Simulation summary

[TPSS] Ge6SiC [P3m1], -2.4% (0001) biaxial strain: density of states within about 0.2 eV of the Fermi level = 0.088 states/eV per atom
[GGA-PBEsol] Ti2Cr [I4/mmm]: bulk modulus = 146 GPa